Calculations on CaVO2 (C2/m) with DFT-LDA yield a magnetic moment of 0.00 μB per atom. Calculations on TlMnOSe (P4/nmm) with GGA-PBEsol yield a magnetic moment of 0.91 μB per atom. Calculations on Mn3Fe3Pt2Ni2 (P4mm) (at 3 GPa) with HSE03 yield a magnetic moment of 2.28 μB per atom. Calculations on Eu4Sb2O (I4/mmm) (under biaxial strain of +2.4% in the (001) plane, other dimensions fixed) with HSE06 hybrid DFT yield a magnetic moment of 4.00 μB per atom. With r2SCAN meta-GGA, we obtain for CrCo2Ge (P4/mmm) a magnetic moment of 1.00 μB per atom. Calculations on Hf2Ir2Co2InSn (P-4m2) (on the lattice of Hf2Ir2Co2ZnIn) with GGA-PBEsol yield a magnetic moment of 0.35 μB per atom. With r2SCAN meta-GGA, we obtain for Mn3Pt7 (C2/m) a magnetic moment of 1.35 μB per atom. With HSE06 hybrid DFT, we obtain for La2DyAg (I4/mmm) a magnetic moment of 1.41 μB per atom.